We ran r²SCAN+U on Na2VSO4F3 in P-1, No. 2 and found that its mean Bader basin volume (Na) is 8.6 Å³, its mean Bader basin volume (V) is 7.8 Å³, its mean Bader basin volume (S) is 3.5 Å³, its mean Bader basin volume (O) is 15.9 Å³ and its mean Bader basin volume (F) is 14.9 Å³.

We ran r²SCAN+rVV10 on C13H11Cl2N in P-1, No. 2 and found that its mean Bader basin volume (C) is 9.2 Å³, its mean Bader basin volume (H) is 6.5 Å³, its mean Bader basin volume (N) is 16.2 Å³ and its mean Bader basin volume (Cl) is 28.9 Å³.

We ran r²SCAN+rVV10 on TaAuTe5 in Cmcm, No. 63 and found that its mean Bader basin volume (Au) is 22.3 Å³, its mean Bader basin volume (Ta) is 14.9 Å³ and its mean Bader basin volume (Te) is 33.9 Å³.

We ran r2SCAN on GaRh2CaSi in P4/nmm, No. 129 and found that its mean Bader basin volume (Ca) is 12.9 Å³, its mean Bader basin volume (Rh) is 21.9 Å³, its mean Bader basin volume (Ga) is 15.5 Å³ and its mean Bader basin volume (Si) is 13.5 Å³.

When InZr2Mg in I4/mmm, No. 139 is calculated with r2SCAN, the mean Bader basin volume (Mg) is 6.8 Å³, the mean Bader basin volume (Zr) is 23.2 Å³ and the mean Bader basin volume (In) is 33.0 Å³.

We ran r²SCAN+rVV10 on Na2CuSb2 in C2/m and found that its mean Bader basin volume (Na) is 9.9 Å³, its mean Bader basin volume (Cu) is 19.5 Å³ and its mean Bader basin volume (Sb) is 40.5 Å³.

When Ca3LuSb3 in Cc is calculated with r²SCAN+rVV10, the mean Bader basin volume (Ca) is 15.0 Å³, the mean Bader basin volume (Lu) is 17.6 Å³ and the mean Bader basin volume (Sb) is 46.3 Å³.

We ran r2SCAN on Ba2YTaO6 in I4/m and found that its mean Bader basin volume (Ba) is 22.9 Å³, its mean Bader basin volume (Y) is 11.9 Å³, its mean Bader basin volume (Ta) is 8.9 Å³ and its mean Bader basin volume (O) is 14.1 Å³.

When C12H10N2O5Pb in Cc, No. 9 is calculated with r²SCAN+rVV10, the mean Bader basin volume (N) is 14.4 Å³, the mean Bader basin volume (H) is 5.3 Å³, the mean Bader basin volume (Pb) is 22.1 Å³, the mean Bader basin volume (C) is 9.7 Å³ and the mean Bader basin volume (O) is 16.5 Å³.

When HfP2O7 in P2_1/c, No. 14 is calculated with r2SCAN, the mean Bader basin volume (Hf) is 9.8 Å³, the mean Bader basin volume (P) is 2.8 Å³ and the mean Bader basin volume (O) is 17.0 Å³.

We ran r2SCAN on YNaP4O12 in P2_1/c, No. 14 and found that its mean Bader basin volume (Na) is 8.9 Å³, its mean Bader basin volume (Y) is 12.3 Å³, its mean Bader basin volume (P) is 2.8 Å³ and its mean Bader basin volume (O) is 15.8 Å³.

When Sb4As3Se in Pm, No. 6 is calculated with r²SCAN+rVV10, the mean Bader basin volume (Sb) is 25.9 Å³, the mean Bader basin volume (As) is 24.9 Å³ and the mean Bader basin volume (Se) is 26.9 Å³.